Computed values

formula	case	theory	remark	d_min(Ir–Ir) [Å]	upper end of the Ir–Ir bond-length range [Å]	Ir–O(ads) bond length [Å]
(2×2) phase of fcc-site O on Ir(111) at 1/4 ML coverage	surface Ir atom (bonded to 9 Ir, and to O of the adsorbate; 1.2 Å below the adsorbate-free surface's top heavy atom) beside intact adsorbed O3, coverage = 0.98/nm2	r²SCAN+rVV10	at best metastable, as a reacted form is lower	2.69	2.76	1.94